Calculated properties

Within r2SCAN+rVV10, a Re(0001)/cubic CdS(111)A junction (remark: this method failed a lab check: work of separation) is found to have a work of separation of 2.06 J/m2.
Pb(001) on BaO(001) (rock salt structure) was studied in r2SCAN+rVV10 (remark: this method failed a lab check: a work of adhesion's change between two substrates), where its work of separation equals 0.540 J/m2, its work of adhesion (capped at twice the metal surface energy) equals 0.537 J/m2 and its wetting angle θ equals 81.3 deg.
Within r2SCAN+rVV10, a Ta$_3$AlC$_2$(0001)/YMg(110) junction, fit 2 is found to have a work of separation of 3.27 J/m2, a minimum distance across the interface d$_{min}$ of 2.93 angstrom and a contact potential difference of 1.31 eV.
Within r2SCAN+rVV10, a HfTe$_5$(010)/Cu(100) junction is found to have a work of separation of 0.967 J/m2, a minimum distance across the interface d$_{min}$ of 2.42 angstrom and a contact potential difference of -0.148 eV.
Within r2SCAN+rVV10, a TiN(100)/ScPtSb(100) junction (remark: this method failed a lab check: work of separation) is found to have a work of separation of 1.10 J/m2.
the SnP$_2$S$_6$ bilayer was studied in r2SCAN+rVV10 (remark: this method failed a lab check: work of separation), where its work of separation equals 0.242 J/m2.
P-3m1 CaI2(0001) on R-3m RbLaSe2(0001) was studied in r2SCAN+rVV10, where its work of separation equals 0.151 J/m2, its minimum distance across the interface d$_{min}$ equals 3.82 angstrom and its interface dipole equals 0.664 eV.
Within r2SCAN+rVV10, a Na(110)/HfSiS(001) junction is found to have a work of separation of 0.830 J/m2, a minimum distance across the interface d$_{min}$ of 2.87 angstrom and a contact potential difference of -1.81 eV.
a Zn$_2$SnO$_4$(101) [spinel (111)]/ZnO(10$\bar{1}$0) junction was studied in r2SCAN+rVV10, where its work of separation equals 1.85 J/m2, its minimum distance across the interface d$_{min}$ equals 1.86 angstrom and its interface dipole equals 0.197 eV.
Within r2SCAN+rVV10, a MgAg(100)/Bi$_2$TeO$_6$(010) junction (remark: this method failed a lab check: work of separation) is found to have a work of separation of 3.92 J/m2.
Within r2SCAN+rVV10, a MoP(0001)/hexagonal CuAlO$_2$(10$\bar{1}$0) junction (remark: this method failed a lab check: work of separation) is found to have a work of separation of 2.13 J/m2.
a KO(110)/SrO(100) junction was studied in r2SCAN+rVV10, where its work of separation equals 0.457 J/m2, its minimum distance across the interface d$_{min}$ equals 2.55 angstrom and its interface dipole equals -0.740 eV.